formula, case, functional, remark, result
a-In–Ga–Zn–O with cation ratio In:Ga:Zn = 2:3:1, "In atom (neighbours O at 2.05, 2.06, 2.14, 2.24, 2.48 and 2.55 Å; nearest metal Ga at 3.05 Å; 2.73 Å from the defect) at interstitial H (charge +1; as a hydroxyl; nearest metals Zn at 2.3 Å, Ga at 2.6 Å, In at 2.6 Å, In at 2.7 Å and Ga at 2.9 Å)", HSE06 ΔSCF on r2SCAN geometries, "not checked against measurements; a learned potential made the glass; without the cell's charged background, about 0.2 eV higher per unit of positive charge", core-electron binding energy shift ΔCEBE of In 3d from the In mean in the defect-free film 0.23 eV
amorphous indium-gallium oxide (3:1 In:Ga), "In atom (neighbours O at 2.07, 2.09, 2.27 and 2.31 Å; H at 1.80 Å; nearest metal In at 3.09 Å; 1.8 Å from the defect) at interstitial H (charge -1; as H on metal; nearest metals In at 1.8 Å, In at 2.0 Å, Ga at 2.9 Å, In at 3.1 Å and In at 3.3 Å)", r2SCAN ΔSCF, "not checked against measurements; a learned potential made the glass; usually not the lowest form at this charge; without the cell's charged background, about 0.2 eV higher per unit of positive charge", core-electron binding energy shift ΔCEBE of In 3d from the In mean in the defect-free film 0.22 eV
a-In–Ga–Zn–O with cation ratio In:Ga:Zn = 4:2:3, "In atom (neighbours O at 2.10, 2.13, 2.15, 2.15 and 2.20 Å; nearest metal Zn at 3.24 Å; 2.14 Å from the defect) at an O vacancy (charge +2; the missing O was bonded to 2 In, 1 Ga and 1 Zn; nearest metals In at 2.1 Å, Zn at 2.3 Å, Ga at 2.5 Å, In at 2.7 Å and In at 3.4 Å)", r2SCAN ΔSCF, "not checked against measurements; a learned potential made the glass; without the cell's charged background, about 0.2 eV higher per unit of positive charge", core-electron binding energy shift ΔCEBE of In 3d from the In mean in the defect-free film 0.46 eV
am-In2O3, "In atom (neighbours O at 2.08, 2.10, 2.14 and 2.30 Å; H at 1.88 Å; nearest metal In at 3.29 Å; 1.88 Å from the defect) at an O vacancy holding two H (charge +2; as one H on metal and a hydroxyl; the missing O was bonded to 3 In; nearest metals In at 2.2 Å, In at 2.3 Å, In at 2.4 Å, In at 3.2 Å and In at 3.2 Å)", LAK ΔSCF on r2SCAN geometries, "not checked against measurements; a learned potential made the glass; without the cell's charged background, about 0.2 eV higher per unit of positive charge", core-electron binding energy shift ΔCEBE of In 3d from the In mean in the defect-free film 0.35 eV
a-InGaZnO4 cooled at a rate of 3 × 10¹² K/s, "In atom (with a share of the trapped electrons; neighbours O at 2.07, 2.14, 2.20, 2.28 and 2.43 Å; nearest metal In at 2.85 Å; 1.89 Å from the defect) at an O vacancy with one H 2.9 Å away (charge -1; as H on metal; the missing O was bonded to 3 In; the metals nearest to the vacant site are In at 1.9 Å, In at 1.9 Å, In at 2.0 Å, Zn at 2.9 Å and Ga at 3.5 Å)", r2SCAN ΔSCF, "not checked against measurements; a learned potential made the glass; metals trap two of the electrons, and in HSE06 such forms are almost never as stable as charge +1; includes a lasting rearrangement of the glass; without the cell's charged background, about 0.2 eV higher per unit of positive charge", core-electron binding energy shift ΔCEBE of In 3d from the In mean in the defect-free film -0.53 eV
amorphous In-Ga-Zn oxide (In:Ga:Zn = 1:4:1), "In atom (with a share of the trapped electrons; neighbours O at 2.19, 2.22, 2.23, 2.37 and 2.49 Å; nearest metal Zn at 2.61 Å; 3.01 Å from the defect) at interstitial H (charge -1; as a hydroxyl; nearest metals Ga at 2.2 Å, Ga at 2.7 Å, Ga at 2.7 Å, Ga at 2.8 Å and In at 3.0 Å)", HSE06 ΔSCF on r2SCAN geometries, "not checked against measurements; a learned potential made the glass; metals trap two of the electrons, and in HSE06 such forms are almost never as stable as charge +1; includes a lasting rearrangement of the glass; without the cell's charged background, about 0.2 eV higher per unit of positive charge", core-electron binding energy shift ΔCEBE of In 3d from the In mean in the defect-free film -0.93 eV
overlayer of Al2O3 on (001)-oriented InP terminated by indium atoms, In atom (bonded to 2 O at 2.09 to 2.25 Å and 2 P at 2.52 to 2.60 Å; 0.0 Å from the defect's centre; 0.6 Å into the InP from the interface) at an In dangling bond (backed by two P and one O) (charge +1; 0.6 Å into the InP from the interface) in a stack, PBEsol ΔSCF on HSE06 geometries, atoms' shifts narrowly missed their lab check; one small model of the interface; the defect has rebonded away from its first site, In 3d core-level shift relative to the mean binding energy inside defect-free InP 0.53 eV; In 3d initial-state shift with respect to the average binding energy in the interior of the InP without the defect 0.23 eV; final-state shift ΔE_fin(In 3d) relative to the defect-free InP interior mean 0.30 eV
a-In–Ga–Zn–O with cation ratio In:Ga:Zn = 3:2:1, nearest metal to an H on metal at an O vacancy holding one H (charge +1), r2SCAN ΔSCF, "not checked against measurements; a learned potential made the glass; without the cell's charged background, about 0.2 eV higher per unit of positive charge; some sites include a lasting rearrangement of the glass", "lowest In 3d binding energy shift among 10 In sites with respect to the In average in the defect-free film -0.25 eV; highest In 3d core-level shift among 10 In sites, relative to the mean In 3d binding energy of the defect-free film 0.81 eV; In 3d core-level binding energy shift relative to the In average in the defect-free film, averaged over the 4 sites bonded to 4 O and 1 H 0.22 eV; In 3d core-level binding energy shift relative to the In average in the defect-free film, averaged over the 6 sites bonded to 5 O and 1 H 0.01 eV"